Q: What does HSE06 give for Zr3Co4Ge4 in Immm (-2.4% biaxial strain in the (001) plane)?
A: The computed band gap Eg is 0.0 eV.

Task: estimate the LDA (VWN) result for the tungsten titanium carbide W3TiC4 in P-6m2.
Answer: computed band gap Eg 0.0 eV

Q: What does N12 give for the yttrium zinc silicide YZnSi in I4_1md?
A: The computed band gap Eg is 0.0 eV.

Task: estimate the PET-MAD-S 1.6 (machine-learned potential) result for intermetallic CaMg2Ag2 in I4/mmm.
Answer: lowest optical phonon frequency at Γ (imaginary shown as negative) 88.04 cm⁻¹

Q: What does r²SCAN give for CuAgCl2 in P-4m2?
A: The V/N is 22 Å³ per atom.

Q: What does LDA give for Nb3IrPt2 in P4/mmm?
A: The density of states within about 0.2 eV of the Fermi energy is 0.650 states/eV per atom.

Task: estimate the evGW0@r2SCAN result for Zr3N4 in R-3m (+0.8% biaxial strain in the (0001) plane).
Answer: computed min. direct gap 1.620 eV
In the lab, unstrained Zr3N4 (cubic Th3P4 type, I-43d) shows a band gap of 1.6 eV (direct; spectroscopy combined with theory, soft X-ray spectroscopy).

Task: estimate the r²SCAN result for Sr4AsSbBr2 in P2/m.
Answer: computed band gap Eg 1.4 eV

Task: estimate the r²SCAN result for Ti6Ga2C in P-62m.
Answer: computed band gap Eg 0.0 eV

Task: estimate the r²SCAN result for the tin lead oxide Sn3Pb5O12 in P1 (+0.5% biaxial strain parallel to (001)).
Answer: V/N 15 Å³ per atom

Task: estimate the r²SCAN result for the zirconium ruthenium telluride ZrRuTe in F-43m.
Answer: V/N 21 Å³ per atom

Task: estimate the PBEsol result for BeAu2SnS4 in I-4.
Answer: computed band gap Eg 0.0 eV

Task: estimate the PET-MAD-S 1.6 (machine-learned potential) result for Zr3Ir2RhAl3 in P-62m.
Answer: bulk elastic modulus 149 GPa

Task: estimate the mBEEF result for IrIn6 in P4/mmm (remark: doubtful: it includes the strain energy of another functional's geometry).
Answer: formation energy -0.1 eV/atom

Q: What does PBEsol give for Fe2BiSbO8 in Immm (+1.6% [100] uniaxial strain)?
A: The V/N is 11 Å³ per atom.

Task: estimate the rVV10 result for TaMo2S5Se in P3m1 (remark: without LO-TO splitting).
Answer: ω_max(Γ) 428 cm⁻¹